First-principles data

Q: What does r2SCAN give for Sc3PTe [P2_1/m]?
A: The volume is 21.8 Å³ per atom.

Q: What does r2SCAN give for Pt6Cu5Sn [Cmmm]?
A: The electrons per atom (filled shells, Sn 5p) is 2.7 and the band centre from the Fermi level (filled shells, Sn 5p) is -4.98 eV.

Q: What does r2SCAN give for Sr2Zn3 [Cmce]?
A: The permittivity at 633 nm (ε1) is -13 and the permittivity at 633 nm (ε2) is 12.

Q: What does r2SCAN+U give for Mg14MnCrO16 [Pmmm]?
A: The formation energy is -2.87 eV per atom.

Q: What does r2SCAN+rVV10 give for NaInPaBr6 [P-31c]?
A: The electrons per atom (filled shells, Br 4p) is 5.3 and the band centre from the valence band top (filled shells, Br 4p) is -3.42 eV.

Task: estimate the r2SCAN result for Mg4PdPt15 [P4/mmm].
Answer: unscreened plasma energy of free electrons 5.05 eV, least unscreened plasma energy over polarisations 4.58 eV, lowest plasmon 20.98 eV, plasmonic quality −ε1/ε2 at 633 nm 0.66, sunlight absorbed by an opaque piece 28 % and daylight through a 10 nm film 20 %

Task: estimate the r2SCAN+U result for RbCe2Br6 [C2/c].
Answer: magnetisation 0.096 T

Q: What does r2SCAN give for Pa2GeAs3 [P-4m2]?
A: The absorption of a small sphere in water (400 to 700 nm) is 12 μm²/μm³ and the absorption of a small sphere in water (700 to 1350 nm) is 4.6 μm²/μm³.